Calculations on W3MoGe2Si6 (Pm) (+2% uniaxial strain along [010]) with MACE-MPA-0 (machine-learned potential) yield an E(ε) − E(0) of 8.471 meV atom⁻¹ and a tension-positive uniaxial stress of 9.617 GPa.
Calculations on NiAl3 (Pmmm) (-0.8% biaxial strain in the (001) plane) with EAM (force field) yield an E(ε) − E(0) of 0.713 meV atom⁻¹ and a mean in-plane stress σ∥ (positive = tensile) of -1.011 GPa.
With SevenNet-l3i5+D3(BJ) (machine-learned potential), we obtain for Hf3ZrS8 (R-3m) (+3.6% uniaxial strain along [1-100]) an E(ε) − E(0) of 9.953 meV atom⁻¹ and a tension-positive uniaxial stress of 4.009 GPa.
Calculations on Pt3NiS8 (R-3m) (+1.6% biaxial strain in the (10-10) plane) with r2SCAN+D3(BJ) yield an E(ε) − E(0) of 3.079 meV atom⁻¹ and a mean in-plane stress σ∥ (positive = tensile) of 1.687 GPa.